Simulation summary

## SnZnS2 in P63mc
optB86b-vdW results
remark: doubtful: it includes the strain energy of another functional's geometry
formation energy: -0.6 eV atom⁻¹

## perovskite sodium iron trifluoride, (100) face, 5.7 Å film
HSE results
mean NN distance: 2.020 Å
slab thickness between the outermost nuclei: 4.665 Å
minimum nearest-neighbour distance: 1.898 Å

## Ca3SbBr3 in Pm-3m, neutral antimony-on-bromine antisite defect (SbBr), 28-atom cell, from the pure elements
PET-OMat-S (machine-learned potential) results
E_f: 4.0 eV

## BaZrO3 in R-3c, (11-20) surface, 8.9 Å film
HSE results
calculated VBM–CBM gap: 5.0 eV
lab value: bulk BaZrO3 (cubic perovskite, Pm-3m): band gap 5.3 eV

## Li3RhH4 in Cmcm, nickel on the rhodium site (NiRh), 1 in 8
r²SCAN results
cell length a: 3.775 Å
lattice constant b: 8.846 Å
lattice parameter c: 8.736 Å
average bond length at the dopant site (4 nearest neighbors): 1.512 Å
relative change in volume per atom: -0.427 %

## BaCo2N2 in I4/mcm, boron on the nitrogen site (BN), 1 in 12
optB86b-vdW results
remark: doubtful: it includes the strain energy of another functional's geometry
ΔE_sub: 1.7 eV

## CaPS3 in P21/c, I substituting for S (site 3 of 3), 1 in 24
r²SCAN results
calculated largest spacing between adjacent energy levels near the Fermi level: 1.457 eV
calculated HOMO-LUMO energy gap ΔE_HL: 0.768 eV

## Mg3Rh2Cu in P4/mmm
r²SCAN results
DOS near E_F (about ±0.2 eV): 0.314 states/eV per atom

## Ni2CuIn2 in P3m1, (11-20) face, 8.4 Å film
r²SCAN+rVV10 results
surface energy σ: 1.4 J/m²

## Y2PdAu3Ga4 in P-4m2, neutral Pd interstitial, 30-atom cell
r²SCAN results
DOS near E_F (about ±0.4 eV): 0.418 states/eV per atom

## ordered Sn0.1875Si0.8125 in Cm, cobalt on the silicon site (CoSi) (site 5 of 13), 1 in 26
HSE results
remark: doubtful
ΔE_sub: 2.1 eV

## IrRhZnAl in F-43m
optB88-vdW results
V/N: 14 Å³/atom